When orthorhombic RbLi6(BO3)2F (space group Pnma, orthorhombic) is calculated with r2SCAN meta-GGA, the B/G is 1.88, the speed of longitudinal sound waves is 6.09 km/s, the shear wave velocity is 3.40 km/s, the Debye-averaged speed of sound is 3.78 km/s, the Debye temperature is 512 K and the κ<sub>ph</sub>,min is 1.5 W/m·K.
We ran r2SCAN meta-GGA on MgPtZn<sub>3</sub> (space group P2<sub>1</sub>/m, monoclinic) (remark: metallic, and in good metals electrons carry most of the heat) and found that its B/G is 2.18, its speed of longitudinal sound waves is 4.06 km/s, its shear wave velocity is 2.16 km/s, its Debye-averaged speed of sound is 2.42 km/s, its Debye temperature is 287 K and its κ<sub>ph</sub>,min is 0.74 W/m·K.
When Sc<sub>2</sub>PtCu (space group Fm-3m, cubic) is calculated with r2SCAN meta-GGA (remark: metallic, and in good metals electrons carry most of the heat), the B/G is 2.72, the speed of longitudinal sound waves is 4.71 km/s, the shear wave velocity is 2.34 km/s, the Debye-averaged speed of sound is 2.62 km/s, the Debye temperature is 302 K and the κ<sub>ph</sub>,min is 0.78 W/m·K.
When SrCa<sub>2</sub>IrO<sub>6</sub> (space group P2<sub>1</sub>/c, monoclinic) is calculated with r2SCAN meta-GGA, the B/G is 1.99, the speed of longitudinal sound waves is 5.71 km/s, the shear wave velocity is 3.13 km/s, the Debye-averaged speed of sound is 3.49 km/s, the Debye temperature is 435 K and the κ<sub>ph</sub>,min is 1.2 W/m·K.
When Pr<sub>2</sub>SiO<sub>4</sub>Te (space group P2<sub>1</sub>/c, monoclinic) is calculated with r2SCAN meta-GGA, the B/G is 2.13, the speed of longitudinal sound waves is 4.78 km/s, the shear wave velocity is 2.57 km/s, the Debye-averaged speed of sound is 2.87 km/s, the Debye temperature is 328 K and the κ<sub>ph</sub>,min is 0.81 W/m·K.
We ran r2SCAN meta-GGA on Sc<sub>2</sub>Ir<sub>3</sub>Sn<sub>2</sub> (space group R3m, rhombohedral) (remark: metallic, and in good metals electrons carry most of the heat) and found that its B/G is 2.09, its speed of longitudinal sound waves is 4.80 km/s, its shear wave velocity is 2.59 km/s, its Debye-averaged speed of sound is 2.89 km/s, its Debye temperature is 327 K and its κ<sub>ph</sub>,min is 0.80 W/m·K.
We ran r2SCAN meta-GGA on Mg<sub>4</sub>Pd<sub>2</sub>CuAu (space group R-3m, rhombohedral) (remark: metallic, and in good metals electrons carry most of the heat) and found that its B/G is 2.80, its speed of longitudinal sound waves is 4.34 km/s, its shear wave velocity is 2.13 km/s, its Debye-averaged speed of sound is 2.40 km/s, its Debye temperature is 283 K and its κ<sub>ph</sub>,min is 0.75 W/m·K.
We ran r2SCAN meta-GGA on HgTeO<sub>3</sub> (space group P-1, triclinic) and found that its B/G is 1.93, its speed of longitudinal sound waves is 2.62 km/s, its shear wave velocity is 1.45 km/s, its Debye-averaged speed of sound is 1.62 km/s, its Debye temperature is 192 K and its κ<sub>ph</sub>,min is 0.49 W/m·K.
When Nd<sub>3</sub>AgSiS<sub>7</sub> (space group P6<sub>3</sub>, hexagonal) is calculated with r2SCAN meta-GGA, the B/G is 1.96, the speed of longitudinal sound waves is 4.93 km/s, the shear wave velocity is 2.72 km/s, the Debye-averaged speed of sound is 3.03 km/s, the Debye temperature is 321 K and the κ<sub>ph</sub>,min is 0.73 W/m·K.
We ran r2SCAN meta-GGA on SrHgAs<sub>2</sub>O<sub>7</sub> (space group P-1, triclinic) and found that its B/G is 2.69, its speed of longitudinal sound waves is 4.25 km/s, its shear wave velocity is 2.12 km/s, its Debye-averaged speed of sound is 2.38 km/s, its Debye temperature is 293 K and its κ<sub>ph</sub>,min is 0.81 W/m·K.
We ran r2SCAN meta-GGA on Ba<sub>3</sub>Mg<sub>2</sub>In<sub>9</sub> (space group Immm, orthorhombic) (remark: metallic, and in good metals electrons carry most of the heat) and found that its B/G is 1.81, its speed of longitudinal sound waves is 3.31 km/s, its shear wave velocity is 1.87 km/s, its Debye-averaged speed of sound is 2.08 km/s, its Debye temperature is 201 K and its κ<sub>ph</sub>,min is 0.41 W/m·K.
We ran r2SCAN meta-GGA on La5Pd (space group Cmmm) (remark: metallic, and in good metals electrons carry most of the heat) and found that its B/G is 2.04, its speed of longitudinal sound waves is 2.70 km/s, its shear wave velocity is 1.47 km/s, its Debye-averaged speed of sound is 1.64 km/s, its Debye temperature is 152 K and its κ<sub>ph</sub>,min is 0.30 W/m·K.
When NiTi2O2(PO4)2 (space group P21/c) is calculated with r2SCAN+U, the B/G is 1.76, the speed of longitudinal sound waves is 7.42 km/s, the shear wave velocity is 4.21 km/s, the Debye-averaged speed of sound is 4.69 km/s, the Debye temperature is 618 K and the κ<sub>ph</sub>,min is 1.7 W/m·K.
We ran r2SCAN meta-GGA on Cu<sub>4</sub>Zn (space group I4/m, tetragonal) (remark: metallic, and in good metals electrons carry most of the heat) and found that its B/G is 2.99, its speed of longitudinal sound waves is 4.94 km/s, its shear wave velocity is 2.38 km/s, its Debye-averaged speed of sound is 2.67 km/s, its Debye temperature is 349 K and its κ<sub>ph</sub>,min is 1.0 W/m·K.
When MoMnGaC (space group P-6m2) is calculated with r2SCAN meta-GGA (remark: metallic, and in good metals electrons carry most of the heat), the B/G is 1.50, the speed of longitudinal sound waves is 5.99 km/s, the shear wave velocity is 3.56 km/s, the Debye-averaged speed of sound is 3.94 km/s, the Debye temperature is 507 K and the κ<sub>ph</sub>,min is 1.4 W/m·K.
When CrRu<sub>3</sub>Ga<sub>2</sub> (space group P4/mmm, tetragonal) is calculated with r2SCAN meta-GGA (remark: metallic, and in good metals electrons carry most of the heat), the B/G is 1.95, the speed of longitudinal sound waves is 6.11 km/s, the shear wave velocity is 3.37 km/s, the Debye-averaged speed of sound is 3.75 km/s, the Debye temperature is 471 K and the κ<sub>ph</sub>,min is 1.3 W/m·K.
When Pd<sub>3</sub>Ge<sub>4</sub> (space group R-3m, rhombohedral) is calculated with r2SCAN meta-GGA (remark: metallic, and in good metals electrons carry most of the heat), the B/G is 4.01, the speed of longitudinal sound waves is 4.41 km/s, the shear wave velocity is 1.91 km/s, the Debye-averaged speed of sound is 2.16 km/s, the Debye temperature is 248 K and the κ<sub>ph</sub>,min is 0.68 W/m·K.
We ran r2SCAN+rVV10 on InSbS (space group Cm) and found that its B/G is 1.71, its speed of longitudinal sound waves is 3.40 km/s, its shear wave velocity is 1.95 km/s, its Debye-averaged speed of sound is 2.17 km/s, its Debye temperature is 213 K and its κ<sub>ph</sub>,min is 0.44 W/m·K.
When MnAuF6 (space group C2/c) is calculated with r2SCAN+U, the B/G is 2.72, the speed of longitudinal sound waves is 3.11 km/s, the shear wave velocity is 1.54 km/s, the Debye-averaged speed of sound is 1.73 km/s, the Debye temperature is 217 K and the κ<sub>ph</sub>,min is 0.61 W/m·K.
We ran r2SCAN meta-GGA on Mg(NO3)2 (space group Pa-3) and found that its B/G is 3.22, its speed of longitudinal sound waves is 5.12 km/s, its shear wave velocity is 2.40 km/s, its Debye-averaged speed of sound is 2.70 km/s, its Debye temperature is 352 K and its κ<sub>ph</sub>,min is 1.1 W/m·K.
When GdOsB<sub>4</sub> (space group Pbam, orthorhombic) is calculated with r2SCAN meta-GGA (remark: metallic, and in good metals electrons carry most of the heat), the B/G is 1.24, the speed of longitudinal sound waves is 6.90 km/s, the shear wave velocity is 4.30 km/s, the Debye-averaged speed of sound is 4.74 km/s, the Debye temperature is 647 K and the κ<sub>ph</sub>,min is 1.8 W/m·K.
We ran r2SCAN meta-GGA on Nb<sub>4</sub>CS<sub>5</sub> (space group C2/m, monoclinic) (remark: metallic, and in good metals electrons carry most of the heat) and found that its B/G is 1.43, its speed of longitudinal sound waves is 5.78 km/s, its shear wave velocity is 3.48 km/s, its Debye-averaged speed of sound is 3.85 km/s, its Debye temperature is 442 K and its κ<sub>ph</sub>,min is 1.1 W/m·K.
We ran r2SCAN meta-GGA on ZrTi<sub>2</sub>InC (space group P4/mmm, tetragonal) (remark: metallic, and in good metals electrons carry most of the heat) and found that its B/G is 1.69, its speed of longitudinal sound waves is 6.44 km/s, its shear wave velocity is 3.70 km/s, its Debye-averaged speed of sound is 4.11 km/s, its Debye temperature is 480 K and its κ<sub>ph</sub>,min is 1.2 W/m·K.
When K2Al2O3F2 (space group C2/m) is calculated with r2SCAN meta-GGA, the B/G is 1.92, the speed of longitudinal sound waves is 5.47 km/s, the shear wave velocity is 3.03 km/s, the Debye-averaged speed of sound is 3.38 km/s, the Debye temperature is 403 K and the κ<sub>ph</sub>,min is 1.0 W/m·K.